MgCd2Se3 (P3m1) was studied in DFT-r2SCAN (remark: without LO-TO splitting), where its highest-frequency Γ mode without LO–TO splitting equals 316 cm-1. Hf₂AlSi₂ (#71) (+1.6% biaxial strain in the (010) plane, other dimensions held) was studied in PET-MAD-S 1.6 (machine-learned potential) (remark: without LO-TO splitting), where its highest-frequency Γ mode without LO–TO splitting equals 442 cm-1. Within DFT-PBEsol, Ga₅P₄As (#82) (remark: without LO-TO splitting) is found to have a highest-frequency Γ mode without LO–TO splitting of 382 cm-1. Within SevenNet-0 (machine-learned potential), CsLaTl2I6 (R3) (on the lattice of RbLaTl2I6) (remark: without LO-TO splitting) is found to have a highest-frequency Γ mode without LO–TO splitting of 111 cm-1.